Calculated properties

## Hf3Te2(001) on an Ag2BaS2(0001) substrate
r²SCAN+rVV10 results
remark: this method failed a lab check: work of separation
work of separation W_sep: 0.55 J/m2

## film of Bi3Ag on amorphous HfO2
r²SCAN with HSE06 band edges results
remark: a learned potential made the glass; doubtful
p-type barrier height: 3.508 eV

## Pm-3n V3Sb(100) on R-3m Cs2O(0001)
r²SCAN+rVV10 results
minimum atom–atom distance between film and substrate: 3.20 Å
interfacial dipole: 1.94 eV

## H as an interstitial at the interface of AlAs on GaAs(001), 1.56×10¹⁴ per cm²
HSE06 results
remark: a nearly equal site gives another shift
E_seg (relative to bulk GaAs): -0.10 eV
E_seg (relative to bulk AlAs): 0.03 eV
site-energy difference ΔE (AlAs interior − GaAs interior): -0.12 eV
change in the band offsets of AlAs relative to GaAs: -0.09 eV

## Au(111) on Sr-ended SrZrO3(101) (orthorhombic perovskite structure)
r²SCAN+rVV10 results
remark: this method failed a lab check: a work of adhesion's change between two substrates
work of separation W_sep: 0.86 J/m2
W_ad (capped at 2γ_metal): 0.86 J/m2
Young's contact angle: 107 °

## amorphous Mg0.7Hf0.3O0.95N0.24/4H-SiC interface
r²SCAN results
remark: a learned potential made the glass
dielectric layer mass density: 5.596 g/cc
electronic dielectric constant of the gate insulator: 3.796

## interface of Zn0.125Cd0.875S with CdSe, coherently strained to (001)-oriented InP
HSE06 with spin–orbit coupling results
CBO (second layer relative to the first layer): -0.207 eV
VBO (first layer relative to the second layer): -0.610 eV
calculated energy gap of the first layer: 2.121 eV
calculated energy gap of the second layer: 1.304 eV

## Ni3Ge(100) on a triclinic HfZrO4(001) [baddeleyite (001)] substrate
r²SCAN+rVV10 results
minimum atom–atom distance between film and substrate: 1.90 Å
interfacial dipole: 0.35 eV

## Au(111) bonded to PbO(001)
r²SCAN+rVV10 results
interfacial spacing d: 2.87 Å

## Ti2AlC(0001) on a MgRh2O4(111) substrate
r²SCAN+rVV10 results
remark: this method failed a lab check: work of separation
work of separation W_sep: 3.84 J/m2

## film of Ag3Al on amorphous HfSiO4
r²SCAN results
remark: a learned potential made the glass
Φ_m of the separated electrode: 4.160 eV
W_sep (unrelaxed): 0.488 J/m2

## CuAu3(111) on a BiNbO4(010) substrate
r²SCAN+rVV10 results
remark: this method failed a lab check: work of separation
work of separation W_sep: 0.47 J/m2

## interface of La0.5Bi0.5AlO3 with SrGeO3, coherently strained to (001)-oriented SrGeO3
a dielectric-dependent hybrid with spin–orbit coupling results
remark: this method failed a lab check: barrier for electrons
CBO (second layer relative to the first layer): -2.084 eV

## monoclinic ZrO2(11-1) on a GdTaO4(11-1) substrate
r²SCAN+rVV10 results
work of separation W_sep: 2.27 J/m2
minimum atom–atom distance between film and substrate: 1.91 Å
interfacial dipole: 0.04 eV

## PtO2(100) on an AlInP2(112) [zincblende (110)] substrate
r²SCAN+rVV10 results
work of separation W_sep: 3.01 J/m2
minimum atom–atom distance between film and substrate: 1.62 Å
interfacial dipole: 1.81 eV

## SrRuO3(010) on an orthorhombic BaTiO3(100) substrate
r²SCAN+rVV10 results
remark: this method failed a lab check: work of separation
work of separation W_sep: 2.91 J/m2